Compound; Symmetry; System; Method; Result
YHOSe; #11; -; r2SCAN meta-GGA; "minimum optical phonon frequency ω_min at the Γ point (imaginary modes negative) 96.14 cm-1; average high-frequency dielectric constant 4.994; long-wavelength refractive index n_∞ averaged over polarisation directions 2.235"
GaSb₃Se₄Te₂; #160; -; rVV10; minimum optical phonon frequency ω_min at the Γ point (imaginary modes negative) -26.17 cm-1
alpha-CF4; C2/c; at 1 GPa; HSE06+D3; minimum optical phonon frequency ω_min at the Γ point (imaginary modes negative) 47.74 cm-1
Mg₅Pd; #189; -; r2SCAN meta-GGA; minimum optical phonon frequency ω_min at the Γ point (imaginary modes negative) 90.87 cm-1
Mg₂CuAlSe₄; #121; -1.5% biaxial strain in the (100) plane; r2SCAN meta-GGA; minimum optical phonon frequency ω_min at the Γ point (imaginary modes negative) 65.67 cm-1
TiHfGaAl; Pmmm; on the lattice of TiNbGaAl; DFT (PBEsol); minimum optical phonon frequency ω_min at the Γ point (imaginary modes negative) 159.4 cm-1
W₂AuPd₃; #25; +0.8% uniaxial strain along [001]; CHGNet 0.3.0 (machine-learned potential); minimum optical phonon frequency ω_min at the Γ point (imaginary modes negative) 36.87 cm-1
Sc₃GaO₆; #164; -; DFT (PBEsol); minimum optical phonon frequency ω_min at the Γ point (imaginary modes negative) 77.19 cm-1
Hf₃SeS₅; #146; -; optB88-vdW; minimum optical phonon frequency ω_min at the Γ point (imaginary modes negative) 46.03 cm-1
BeCd₄S₂Se₃; #160; -; r2SCAN meta-GGA; minimum optical phonon frequency ω_min at the Γ point (imaginary modes negative) 23.71 cm-1
Ca₃Te₂Se; #71; -; SevenNet-l3i5 (machine-learned potential); minimum optical phonon frequency ω_min at the Γ point (imaginary modes negative) 67.39 cm-1
VRuRhZn; F-43m; -; DFT (PBEsol); minimum optical phonon frequency ω_min at the Γ point (imaginary modes negative) 183.4 cm-1